First-principles data

single layer of NbOI2-structured NbOFCl with Cl and F alternating on the bridging sites and the metal atoms paired across Cl, in a form with the cell's two metals shifted opposite ways, on its own relaxed lattice by r2SCAN+rVV10 (remark: not checked against measurements) -> energy relative to the polar form -18.07 meV per 8-atom cell